Crystal, Case, Functional, Remark, Result
"thermal (plasma-free) ALD of Mo on Mo(110), MoCl4 + (CH3)2NNH2 chemistry", "doses: 10 Pa for 2 s then 100 Pa for 10 s, with 5 s purges", a mean-field microkinetic model on rev-vdW-DF2 (worse than guessing on published processes), "this model missed its lab check; no growth of Mo, with solid MoCl2 favoured; that may be false, as this functional puts deposition too far uphill", net Mo growth per cycle (400 °C) 0.00 atoms/nm²
thermal atomic layer deposition of MoSi2 on Si-terminated tetragonal MoSi2(112) using Mo((CH3)3CN)2(N(CH3)2)2 followed by Si2H6, "doses: 10 Pa for 2 s then 100 Pa for 10 s, with 5 s purges", a mean-field microkinetic model on r2SCAN+rVV10//rev-vdW-DF2 (worse than guessing on published processes), "this model missed its lab check; growth from the precursor alone may be false; the model has no sink for the precursor's carbon, so any that stays limits growth; saturation is unsure, as dense layers rebuild the surface; no growth of MoSi2, with solid Si3N4 favoured; that may be false, as this functional puts deposition too far uphill; not yet steady", net Mo growth per cycle (200 °C) 0.019 atoms/nm²; net Si growth per cycle (200 °C) 0.038 atoms/nm²
Mo3Si growth on the Si-terminated Mo3Si(110) surface by thermal ALD with sequential pulses of Mo(N(CH3)2)4 and then SiH2I2, "doses: 10 Pa for 2 s then 100 Pa for 10 s, with 5 s purges", a mean-field microkinetic model on rev-vdW-DF2 (worse than guessing on published processes), "this model missed its lab check; growth from the precursor alone may be false; the model has no sink for the precursor's carbon, so any that stays limits growth; some by-products' volatility is assumed; saturation is unsure, as dense layers rebuild the surface; self-limited growth, off the film's composition, with solid C favoured; the precursor alone deposits more if its residues can form a compound; growth that counts as self-limited may still rise with the dose", net Mo growth per cycle (300 °C) 1.1 atoms/nm²; net Si growth per cycle (300 °C) 2.3 atoms/nm²; net Mo growth per cycle (400 °C) 1.4 atoms/nm²; net Si growth per cycle (400 °C) 2.9 atoms/nm²